DFT results

1. Ba2SrAl2As4 in C2/m: r2SCAN+rVV10 rms atomic displacement of barium per Cartesian direction at 298 K 0.110 Å, rms atomic displacement of strontium per Cartesian direction at 298 K 0.097 Å, rms atomic displacement of aluminum per Cartesian direction at 298 K 0.097 Å, rms atomic displacement of arsenic per Cartesian direction at 298 K 0.095 Å
2. stannite-type copper cobalt tin selenide: DFT-r2SCAN rms atomic displacement of copper per Cartesian direction at 298 K 0.128 Å, rms atomic displacement of cobalt per Cartesian direction at 298 K 0.103 Å, rms atomic displacement of tin per Cartesian direction at 298 K 0.099 Å, rms atomic displacement of selenium per Cartesian direction at 298 K 0.100 Å
3. Cu2InGaO4 in P-3m1: DFT-r2SCAN rms atomic displacement of copper per Cartesian direction at 298 K 0.111 Å, rms atomic displacement of indium per Cartesian direction at 298 K 0.073 Å, rms atomic displacement of gallium per Cartesian direction at 298 K 0.073 Å, rms atomic displacement of oxygen per Cartesian direction at 298 K 0.078 Å
4. strontium nitride in R-3: DFT-r2SCAN rms atomic displacement of strontium per Cartesian direction at 298 K 0.096 Å, rms atomic displacement of nitrogen per Cartesian direction at 298 K 0.108 Å
5. LaAgOS in P4/nmm: DFT-r2SCAN rms atomic displacement of silver per Cartesian direction at 298 K 0.164 Å, rms atomic displacement of lanthanum per Cartesian direction at 298 K 0.077 Å, rms atomic displacement of oxygen per Cartesian direction at 298 K 0.085 Å, rms atomic displacement of sulfur per Cartesian direction at 298 K 0.100 Å
6. Ca5MnS6 in C2/m: DFT-r2SCAN rms atomic displacement of calcium per Cartesian direction at 298 K 0.089 Å, rms atomic displacement of manganese per Cartesian direction at 298 K 0.126 Å, rms atomic displacement of sulfur per Cartesian direction at 298 K 0.089 Å
7. Nowotny–Juza lithium zinc arsenide: DFT-r2SCAN rms atomic displacement of lithium per Cartesian direction at 298 K 0.124 Å, rms atomic displacement of zinc per Cartesian direction at 298 K 0.098 Å, rms atomic displacement of arsenic per Cartesian direction at 298 K 0.082 Å
8. Na4BaCl6 in Cmcm: r2SCAN+rVV10 rms atomic displacement of sodium per Cartesian direction at 298 K 0.143 Å, rms atomic displacement of barium per Cartesian direction at 298 K 0.131 Å, rms atomic displacement of chlorine per Cartesian direction at 298 K 0.133 Å
9. Ca3VN3 in Cmcm: DFT-r2SCAN rms atomic displacement of calcium per Cartesian direction at 298 K 0.082 Å, rms atomic displacement of vanadium per Cartesian direction at 298 K 0.065 Å, rms atomic displacement of nitrogen per Cartesian direction at 298 K 0.086 Å
10. Ba2CdBr6 in P2_1/c: r2SCAN+rVV10 rms atomic displacement of barium per Cartesian direction at 298 K 0.140 Å, rms atomic displacement of cadmium per Cartesian direction at 298 K 0.145 Å, rms atomic displacement of bromine per Cartesian direction at 298 K 0.148 Å
11. Mg3SnTe4 in P2/c: r2SCAN+rVV10 rms atomic displacement of magnesium per Cartesian direction at 298 K 0.136 Å, rms atomic displacement of tin per Cartesian direction at 298 K 0.118 Å, rms atomic displacement of tellurium per Cartesian direction at 298 K 0.108 Å
12. Cu3GeO4 in Pmn2_1: DFT-r2SCAN rms atomic displacement of copper per Cartesian direction at 298 K 0.117 Å, rms atomic displacement of germanium per Cartesian direction at 298 K 0.086 Å, rms atomic displacement of oxygen per Cartesian direction at 298 K 0.103 Å
13. Ba4GeP in P4/mmm: DFT-r2SCAN rms atomic displacement of barium per Cartesian direction at 298 K 0.137 Å, rms atomic displacement of germanium per Cartesian direction at 298 K 0.124 Å, rms atomic displacement of phosphorus per Cartesian direction at 298 K 0.121 Å
14. Ti8CN7 in Fm-3m: DFT-r2SCAN rms atomic displacement of titanium per Cartesian direction at 298 K 0.056 Å, rms atomic displacement of carbon per Cartesian direction at 298 K 0.056 Å, rms atomic displacement of nitrogen per Cartesian direction at 298 K 0.057 Å
15. Co2GeS4 in Fd-3m: DFT-r2SCAN rms atomic displacement of cobalt per Cartesian direction at 298 K 0.080 Å, rms atomic displacement of germanium per Cartesian direction at 298 K 0.086 Å, rms atomic displacement of sulfur per Cartesian direction at 298 K 0.089 Å
16. CaCrF5 in C2/c: r2SCAN+U rms atomic displacement of calcium per Cartesian direction at 298 K 0.084 Å, rms atomic displacement of chromium per Cartesian direction at 298 K 0.074 Å, rms atomic displacement of fluorine per Cartesian direction at 298 K 0.138 Å
17. SrCu(TeO3)2 in C2/c: DFT-r2SCAN rms atomic displacement of strontium per Cartesian direction at 298 K 0.110 Å, rms atomic displacement of copper per Cartesian direction at 298 K 0.102 Å, rms atomic displacement of tellurium per Cartesian direction at 298 K 0.101 Å, rms atomic displacement of oxygen per Cartesian direction at 298 K 0.124 Å
18. Na2MnTiS4 in P2/m: DFT-r2SCAN rms atomic displacement of sodium per Cartesian direction at 298 K 0.124 Å, rms atomic displacement of manganese per Cartesian direction at 298 K 0.104 Å, rms atomic displacement of titanium per Cartesian direction at 298 K 0.104 Å, rms atomic displacement of sulfur per Cartesian direction at 298 K 0.091 Å
19. ordered Mg0.25Zn0.75Se in P-43m: DFT-r2SCAN rms atomic displacement of magnesium per Cartesian direction at 298 K 0.115 Å, rms atomic displacement of zinc per Cartesian direction at 298 K 0.117 Å, rms atomic displacement of selenium per Cartesian direction at 298 K 0.102 Å
20. AlB2-type titanium diboride: DFT-r2SCAN rms atomic displacement of titanium per Cartesian direction at 298 K 0.045 Å, rms atomic displacement of boron per Cartesian direction at 298 K 0.056 Å
21. La2AgS4 in P21/c: DFT-r2SCAN rms atomic displacement of silver per Cartesian direction at 298 K 0.158 Å, rms atomic displacement of lanthanum per Cartesian direction at 298 K 0.098 Å, rms atomic displacement of sulfur per Cartesian direction at 298 K 0.109 Å
22. Gd3MnAlS7 in P6_3: DFT-r2SCAN rms atomic displacement of gadolinium per Cartesian direction at 298 K 0.091 Å, rms atomic displacement of manganese per Cartesian direction at 298 K 0.098 Å, rms atomic displacement of aluminum per Cartesian direction at 298 K 0.088 Å, rms atomic displacement of sulfur per Cartesian direction at 298 K 0.089 Å
23. EuSnSbO6 in P312: DFT-r2SCAN rms atomic displacement of europium per Cartesian direction at 298 K 0.072 Å, rms atomic displacement of tin per Cartesian direction at 298 K 0.065 Å, rms atomic displacement of antimony per Cartesian direction at 298 K 0.062 Å, rms atomic displacement of oxygen per Cartesian direction at 298 K 0.083 Å
24. Tl2TeI6 in P2_1/c: r2SCAN+rVV10 rms atomic displacement of thallium per Cartesian direction at 298 K 0.234 Å, rms atomic displacement of tellurium per Cartesian direction at 298 K 0.162 Å, rms atomic displacement of iodine per Cartesian direction at 298 K 0.192 Å